When monoclinic Sb₃Te₂S₂ (C2/m, #12) is calculated with r²SCAN+rVV10, the flatness of the minimum-surface-energy crystal shape is 1.17, the proportion of the equilibrium particle surface occupied by the dominant facet type is 32 %, the average surface energy of the equilibrium crystal shape is 0.221 J/m^2, the energy of formation of a 5 nm nanocrystal is -0.042 eV per atom and the sphericity of the Wulff shape is 0.92.